crystal  case  functional  remark  Fermi-referenced Ti 2p3/2 XPS binding energy calibrated to a single measured peak [eV]
clean TiN(100) surface  surface Ti atom (bonded to 5 N, and to F of the adsorbate; 0.1 Å above the adsorbate-free surface's top heavy atom; one of 3 alike) beside reacted NF3 (split into N (on N and Ti) and 3 × F (on Ti)), coverage 0.86 per nm²  r2SCAN ΔSCF on r2SCAN+rVV10 geometries  its lab check passed, but had no case like this; its calibration, in a metal, may not carry over; other products may be lower  455.69
bare TiSi₂ (001) substrate (C54 phase)  surface Ti atom (bonded to H and 8 Si, and to C of the adsorbate; level with the adsorbate-free surface's top heavy atom) beside reacted Ta(NMe2)5 (split into C8H24N4Ta (on Si and Ti) and C2H6N (on Ti)), coverage 0.64 per nm²  RPBE ΔSCF on r2SCAN+rVV10 geometries  its lab check passed, but had no case like this; the thin slab distorts; the surface is metastable, as it has a lower form; its calibration, in a metal, may not carry over; other products may be lower  453.77